Simulation summary

GaBP2 [R3m, rhombohedral]; PET-OMat-S (machine-learned potential); c44 61.35 GPa; isotropic Poisson ratio (VRH) 0.227; HV (empirical estimate) 10.50 GPa; longitudinal wave speed cL in a polycrystal 7.306 km s⁻¹; transverse acoustic velocity vT in polycrystalline form 4.340 km s⁻¹; Debye temperature from elastic constants 567.5 K
Ga3AlNiCe [Cmcm, orthorhombic], on the lattice of CeNiAlSi3; optB88-vdW+SOC; electronic DOS in a window of about ±0.4 eV centered on the Fermi energy 1.213 states/eV per atom
LuScO3 [R3c]; DFT (PBEsol); average volume per atom 12.4 Å³ per atom
Ca5P8 [C2/m], -1% biaxial strain in the (001) plane; r2SCAN meta-GGA; average volume per atom 22.2 Å³ per atom
ZnNi2Sc2 [Immm, orthorhombic], at 4 GPa; SOGGA; average volume per atom 14.8 Å³ per atom
SnTi2Se6 [P-31m, trigonal], at 1 GPa; HSE06+D3(BJ); calculated bandgap energy 0.00 eV
Lu6O3N2 [C2/m]; HSE06 hybrid DFT; E_form -2.20 eV atom⁻¹
Mn5Ga2Ge [I-4m2], -2% biaxial strain in the (001) plane; HSE12s (remark: not the ground state); electronic DOS in a window of about ±0.4 eV centered on the Fermi energy 0.376 states/eV per atom; largest local spin magnetic moment μ_spin 4.182 μ_B
MoCu2Co [Cmcm]; MACE-MPA-0 (machine-learned potential) (remark: without LO-TO splitting); highest Γ-point phonon frequency 242 1/cm
FeSO4 [C2/c], on the lattice of CuSO4; DFT (PBEsol); nearest-neighbor distance averaged over all atoms 1.575 Å; avg. NN distance at the Fe site (4 neighbors) 2.016 Å
CoRhMnSi [F-43m, cubic], -1% biaxial strain in the (001) plane; DFT (PBEsol); magnetic moment per atom 1.25 μB/atom
ZrTa3C4 [C2/m]; r2SCAN meta-GGA; electronic DOS in a window of about ±0.2 eV centered on the Fermi energy 0.284 states/eV per atom
PtZn7 [Fm-3m], +1.5% biaxial strain in the (110) plane; vdW-DF3-opt2; electronic DOS in a window of about ±0.2 eV centered on the Fermi energy 0.254 states/eV per atom
alpha-ZrSi [Pnma, orthorhombic]; HSE06 hybrid DFT; E_form -1.04 eV atom⁻¹; vs experiment: formation enthalpy -37 kcal/mol (FeB type, 298 K)
SiCl4 [I-43m], at 1.5 GPa; HSE06+D3; average volume per atom 29.0 Å³ per atom
Rh5Co3 [P4/mmm, tetragonal]; DFT (PBEsol); magnetic moment per atom 0.65 μB/atom